Computed values

- zinc-blende HgTe, (110) biaxial strain, ε = +0.5%: r2SCAN meta-GGA E<sub>strained</sub> − E<sub>unstrained</sub> 0.325 meV per atom, mean biaxial stress (tension positive) 0.305 GPa
- KNa<sub>2</sub>ZnH<sub>5</sub> [#71], (001) biaxial strain, ε = -0.5%: DFT (PBEsol) E<sub>strained</sub> − E<sub>unstrained</sub> 0.143 meV per atom, mean biaxial stress (tension positive) -0.363 GPa
- wurtzite BeO, uniaxially strained by +3.6% along [1-100]: SevenNet-0 (machine-learned potential) E<sub>strained</sub> − E<sub>unstrained</sub> 9.384 meV per atom, uniaxial stress σ (positive in tension) 11.85 GPa
- MgCd<sub>3</sub>Hg<sub>2</sub>S<sub>6</sub> [#156], under uniaxial strain of +1.6% in the [11-20] direction, other dimensions fixed: SevenNet-l3i5+D3(BJ) (machine-learned potential) E<sub>strained</sub> − E<sub>unstrained</sub> 1.497 meV per atom, uniaxial stress σ (positive in tension) 1.187 GPa
- Zr<sub>2</sub>PtS<sub>6</sub> [#164], uniaxially strained by +3% along [1-100]: DFT-LDA E<sub>strained</sub> − E<sub>unstrained</sub> 8.118 meV per atom, uniaxial stress σ (positive in tension) 4.412 GPa
- CuAgZnGeS<sub>4</sub> [#82], [110], [001] shear strain component = +2.25%: vdW-DF2 E<sub>strained</sub> − E<sub>unstrained</sub> 1.045 meV per atom, τ<sub>shear</sub> 0.660 GPa
- Ba5Te3SSe [Cm], +5.4% shear strain between [001] and [010]: DFT (PBEsol) E<sub>strained</sub> − E<sub>unstrained</sub> 9.974 meV per atom, τ<sub>shear</sub> 1.549 GPa
- AuSn<sub>2</sub>Sb [#166], (0001) biaxial strain, ε = +2%: PET-OMAD-S (machine-learned potential) E<sub>strained</sub> − E<sub>unstrained</sub> 3.216 meV per atom, mean biaxial stress (tension positive) 0.926 GPa
- AlSb, uniaxially strained by -2% along [111]: DFT-LDA E<sub>strained</sub> − E<sub>unstrained</sub> 3.411 meV per atom, uniaxial stress σ (positive in tension) -1.903 GPa
- Zn<sub>7</sub>Se<sub>4</sub>S<sub>2</sub>Te [#8], [001], [010] shear strain component = +1.8%: SevenNet-l3i5+D3(BJ) (machine-learned potential) E<sub>strained</sub> − E<sub>unstrained</sub> 0.722 meV per atom, τ<sub>shear</sub> 0.570 GPa
- BaMg<sub>5</sub>P<sub>4</sub> [#164], under uniaxial strain of +2.25% in the [1-100] direction, other dimensions fixed: MACE-MPA-0 (machine-learned potential) E<sub>strained</sub> − E<sub>unstrained</sub> 3.092 meV per atom, uniaxial stress σ (positive in tension) 1.923 GPa
- Ag, (111) biaxial strain, ε = -1.5%: PET-MAD-S 1.6 (machine-learned potential) E<sub>strained</sub> − E<sub>unstrained</sub> 3.997 meV per atom, mean biaxial stress (tension positive) -2.522 GPa
- Li2MgCdBiSb [Pmm2], +5.4% shear strain between [001] and [100]: r2SCAN meta-GGA E<sub>strained</sub> − E<sub>unstrained</sub> 6.637 meV per atom, τ<sub>shear</sub> 1.543 GPa
- CsAcF<sub>4</sub> [#123], uniaxially strained by +2% along [001]: DFT (PBEsol) E<sub>strained</sub> − E<sub>unstrained</sub> 1.324 meV per atom, uniaxial stress σ (positive in tension) 1.308 GPa
- SiC [Cmmm], +0.8% biaxial strain in the (001) plane: rev-vdW-DF2 E<sub>strained</sub> − E<sub>unstrained</sub> 1.505 meV per atom, mean biaxial stress (tension positive) 2.096 GPa
- SrMgZn2F8 [Cmmm], +2.4% biaxial strain in the (001) plane, other dimensions held: DFT (PBEsol) E<sub>strained</sub> − E<sub>unstrained</sub> 8.221 meV per atom, mean biaxial stress (tension positive) 3.926 GPa
- AgP<sub>2</sub> [#14], (100) biaxial strain, ε = +2%: DFT (PBEsol) E<sub>strained</sub> − E<sub>unstrained</sub> 6.111 meV per atom, mean biaxial stress (tension positive) 2.640 GPa
- MgCN<sub>2</sub> [#194], [1-100], [11-20] shear strain component = +2.25%: DFT (PBEsol) E<sub>strained</sub> − E<sub>unstrained</sub> 0.878 meV per atom, τ<sub>shear</sub> 1.153 GPa
- SrPtTeO<sub>6</sub> [#149], (0001) biaxial strain, ε = -1.5%: DFT-LDA E<sub>strained</sub> − E<sub>unstrained</sub> 5.581 meV per atom, mean biaxial stress (tension positive) -4.287 GPa
- wurtzite AlN [P63mc], +1.5% shear strain between [1-100] and [11-20]: PBEsol+D3(BJ) E<sub>strained</sub> − E<sub>unstrained</sub> 0.858 meV per atom, τ<sub>shear</sub> 1.759 GPa
- PbSe2 [Pa-3], +2.4% biaxial strain in the (111) plane: SevenNet-0 (machine-learned potential) E<sub>strained</sub> − E<sub>unstrained</sub> 2.176 meV per atom, mean biaxial stress (tension positive) 0.464 GPa
- chalcopyrite MgSiAs<sub>2</sub>, (110)-plane biaxial strain: -3%, cell clamped out of plane: PET-OMat-S+D3(BJ) (machine-learned potential) E<sub>strained</sub> − E<sub>unstrained</sub> 18.30 meV per atom, mean biaxial stress (tension positive) -4.478 GPa
- Cd<sub>2</sub>Mg<sub>3</sub>S<sub>2</sub>Te<sub>3</sub> [#160], (0001)-plane biaxial strain: +2%, cell clamped out of plane: DFT (PBEsol) E<sub>strained</sub> − E<sub>unstrained</sub> 6.928 meV per atom, mean biaxial stress (tension positive) 1.811 GPa
- L12 PtNi3 [Pm-3m], +1% biaxial strain in the (110) plane: PET-OMat-S (machine-learned potential) E<sub>strained</sub> − E<sub>unstrained</sub> 2.824 meV per atom, mean biaxial stress (tension positive) 3.721 GPa
- Ag<sub>2</sub>P<sub>2</sub>O<sub>7</sub> [#12], [001], [010] shear strain component = +1.12%: r2SCAN+D4 E<sub>strained</sub> − E<sub>unstrained</sub> 0.219 meV per atom, τ<sub>shear</sub> 0.490 GPa
- Ga6Se5S [P3m1], +1.6% uniaxial strain along [1-100]: rVV10 E<sub>strained</sub> − E<sub>unstrained</sub> 1.537 meV per atom, uniaxial stress σ (positive in tension) 1.224 GPa
- SiGe<sub>7</sub> [#115], uniaxially strained by -3% along [110]: GFN1-xTB (tight binding) E<sub>strained</sub> − E<sub>unstrained</sub> 4.480 meV per atom, uniaxial stress σ (positive in tension) -1.854 GPa
- graphite (C) [P63/mmc], +2% uniaxial strain along [1-100]: GFN1-xTB (tight binding) E<sub>strained</sub> − E<sub>unstrained</sub> 11.12 meV per atom, uniaxial stress σ (positive in tension) 20.67 GPa
- Ga<sub>2</sub>AlN<sub>3</sub> [#119], (110)-plane biaxial strain: -2.25%, cell clamped out of plane: PBEsol+D3(BJ) E<sub>strained</sub> − E<sub>unstrained</sub> 15.46 meV per atom, mean biaxial stress (tension positive) -10.54 GPa
- Ga3NAs2 [I-4m2], +1.5% biaxial strain in the (001) plane: PET-OMat-S (machine-learned potential) E<sub>strained</sub> − E<sub>unstrained</sub> 3.680 meV per atom, mean biaxial stress (tension positive) 2.027 GPa
- RbTaF<sub>3</sub> [#221], (001) biaxial strain, ε = -2.25%: HSE06 hybrid DFT (remark: doubtful) E<sub>strained</sub> − E<sub>unstrained</sub> 2.449 meV per atom
- Cd<sub>2</sub>Hg<sub>2</sub>ZnS<sub>5</sub> [#119], (001) biaxial strain, ε = -1%: DFT (PBEsol) E<sub>strained</sub> − E<sub>unstrained</sub> 0.796 meV per atom, mean biaxial stress (tension positive) -0.541 GPa